[r2SCAN ΔSCF] InGaZnO₄ in a low-density amorphous state at 5.24 g/cm³, Ga atom (neighbours O at 1.81, 1.84, 1.87 and 1.90 Å; nearest metal Zn at 2.80 Å), defect-free, quenched sample 1 (remark: not checked against measurements; a learned potential made the glass): Ga 2p core-level binding energy shift relative to the Ga average in the defect-free film = 0.44 eV